Calculated properties

## 4H-SiC, C-on-Si antisite defect neighboring a H interstitial defect, 4H polytype, charge 0, spin 1/2, on the hexagonal site of Si, about Cs symmetry, nucleus: Si with 4 C at 1.88 to 1.90 Å, 2.62 Å from the atom with the most spin, mean of 2 alike
HSE06 hybrid DFT results
remark: the isotropic part lacks core polarization
principal ²⁹Si hyperfine value (smallest in size): -57.1 MHz
principal ²⁹Si hyperfine value (middle in size): -58.6 MHz
principal ²⁹Si hyperfine value (largest in size): -68.3 MHz

## Si, substitutional Au atom neighboring a F interstitial defect, charge 0, spin 1, about Cs symmetry, nucleus: Si with 4 Si at 2.36 Å, 3.72 Å from the atom with the most spin, mean of 2 alike
HSE06 hybrid DFT results
remark: the ground state is unsure; the isotropic part lacks core polarization
principal ²⁹Si hyperfine value (smallest in size): -6.79 MHz
principal ²⁹Si hyperfine value (middle in size): -7.05 MHz
principal ²⁹Si hyperfine value (largest in size): -11.0 MHz

## β-Si3N4 [P63/m], substitutional P on the Si site neighboring substitutional P on the Si site, charge +1, spin 1/2, about C1 symmetry, nucleus: Si with 4 N at 1.72 to 1.76 Å, 3.02 Å from the atom with the most spin
HSE06 hybrid DFT results
remark: this charge is never the stable one; the isotropic part lacks core polarization
principal ²⁹Si hyperfine value (smallest in size): -21.0 MHz
principal ²⁹Si hyperfine value (middle in size): -21.2 MHz
principal ²⁹Si hyperfine value (largest in size): -25.5 MHz